Calculated properties

| formula | case | method | d_min(C_ads-Co_surf) [Å] | largest change in C–C bond distance upon adsorption [Å] | maximum change in C–H bond length upon adsorption [Å] |
|---|---|---|---|---|---|
| benzene adsorbed on bare Co(0001) | coverage 1.19 per nm², intact | r2SCAN+rVV10 | 2.01 | 0.048 | 0.010 |